Calculations on Sn4SO7 (R3) (+4.5% shear strain between [0001] and [1-100]) with BLYP+D3 (remark: doubtful: the gap is so narrow that the bands may be crossed or inverted) yield a computed band gap of 0.10 eV. Calculations on CaSnBi2O8 (Cmmm) with HSEsol yield a computed band gap of 0.84 eV. With LDA, we obtain for Bi2Ba2O5 (Ima2, No. 46) a computed band gap of 1.40 eV. Calculations on Li2Cu2Pd (R-3m, No. 166) with WC yield a computed band gap of 0.00 eV. Calculations on HgLiFrTe2 (I-4m2, No. 119) with SCAN yield a computed band gap of 0.82 eV. Calculations on Sn2Fe (Fddd, No. 70) (↑↓↑↓ spin stacking of (001) planes) with r2SCAN yield a computed band gap of 0.00 eV. Calculations on C7H8Te (P21, No. 4) with rVV10 yield a computed band gap of 2.43 eV. With HSE06, we obtain for K3NaAg2SbBi (Imm2) a computed band gap of 1.31 eV.